Calculated properties

RPBE+D4 run on C diffusion along the coherent interface of Cu(111) with two sheets of h-BN, matched at 1:1 surface cells, rotated by 0°, BN strained by 0.7% and 0.7% (remark: the same calculation in r2SCAN missed its lab check; an idealized interface) finished: E_m of interstitial C along [-101] = 0.22 eV, E_m of interstitial C along [1-21] = 0.22 eV
RPBE run on carbon grain-boundary diffusion along the CSL Σ5 (310)[001] symmetric tilt boundary in face-centred cubic iridium (remark: the same calculation in r2SCAN missed its lab check) finished: E_m of interstitial C along [001] = 0.70 eV, E_m of interstitial C along [1-30] = 0.96 eV
GGA-PBEsol run on C diffusion along the Σ3 (111)[1-10] symmetric tilt grain boundary in bcc Ta (remark: the same calculation in r2SCAN missed its lab check) finished: E_m of interstitial C along [1-10] = 2.31 eV, E_m of interstitial C along [11-2] = 2.31 eV
RPBE run on C transport along the Σ9 (221) symmetric [1-10]-tilt grain boundary in face-centered cubic Au (remark: the same calculation in r2SCAN missed its lab check) finished: E_m of interstitial C along [1-10] = 0.45 eV, E_m of interstitial C along [11-4] = 0.61 eV